Within r²SCAN, Pt2Rh5Co2 (C2/m, no. 12) is found to have an electric field gradient (EFG) V_zz at platinum nuclei of -2.81 ×10²¹ V/m² and an EFG asymmetry parameter η at the Pt site of 0.02.